DFT results

K₂LaReN₄ (100) surface [I-4, No. 82], t_film = 15.2 Å by PBEsol -> valence band maximum below the vacuum level 3.61 eV